Crystal & Symmetry & Functional & Remark & Heat of formation [eV atom⁻¹] & lab value \\
\hline
HfN2V & P4/mmm & LAK & doubtful: it includes the strain energy of another functional's geometry & -1.5 & - \\
rock-salt SeSr & Fm-3m & PBE+D3 & - & -2.1 & formation enthalpy -385.8 kJ/mol (298 K) \\
GeMg4O8Si & P3m1 & DFT-PBEsol & - & -2.6 & - \\
AgN2Nb & R-3m & DFT-PBEsol & doubtful: it includes the strain energy of another functional's geometry & -0.3 & - \\